Simulation summary

SevenNet-l3i5 (machine-learned potential) run on orthorhombic Ca2Zr2SO5 [Pmn2_1, No. 31] finished: mean atomic volume = 14.9 Å³/atom
PBEsol run on monoclinic ordered Ge1.5Si1.5N4 [Pm, No. 6] finished: mean atomic volume = 11.4 Å³/atom